Calculated properties

DFT (r2SCAN) gives monoclinic PbCd4S3Se2 in C2/m an orientationally averaged effective hole mass (harmonic average) of 0.404 mₑ.

DFT (PBEsol) predicts that rhombohedral Cs3PS3 in R3m (remark: doubtful) has an orientationally averaged effective hole mass (harmonic average) of 1.989 mₑ.

DFT (PBEsol) predicts that monoclinic BaAg2SiSTe3 in Cm has an orientationally averaged effective hole mass (harmonic average) of 0.507 mₑ, a G_H of 9.68 GPa, a Young's modulus (Voigt–Reuss–Hill average) of 26.67 GPa, a Poisson's ratio (Voigt–Reuss–Hill average) of 0.377 and a polycrystalline longitudinal elastic wave velocity v_l of 2.939 km s⁻¹.

EV93 gives monoclinic Cd3ZnSe3Te in Pm an orientationally averaged effective hole mass (harmonic average) of 0.311 mₑ.

DFT (LDA) gives rhombohedral KHCl2 in R-3m (remark: doubtful) an orientationally averaged effective hole mass (harmonic average) of 1.735 mₑ.

rVV10 predicts that In2IClBr4 in P1 has an orientationally averaged effective hole mass (harmonic average) of 1.173 mₑ, a G_H of 7.32 GPa, a Young's modulus (Voigt–Reuss–Hill average) of 18.95 GPa, a maximum phonon frequency at Γ (simulation cell) of 224.3 cm^-1, a mixing enthalpy with respect to Cm InClBr2 and Cm InIBr2 of 0.700 meV/atom and a Poisson's ratio (Voigt–Reuss–Hill average) of 0.295.

r²SCAN+D3(BJ) predicts that monoclinic AgBS2 in C2/c (remark: doubtful: it relaxed to a cell whose proportions differ from the given one's by over 8%) has an orientationally averaged effective hole mass (harmonic average) of 0.683 mₑ.

DFT (PBEsol) gives rhombohedral GeHfO3 in R3m an orientationally averaged effective hole mass (harmonic average) of 1.389 mₑ, a G_H of 46.21 GPa, a Young's modulus (Voigt–Reuss–Hill average) of 123.4 GPa, a c11 of 246.1 GPa and a c12 of 139.8 GPa.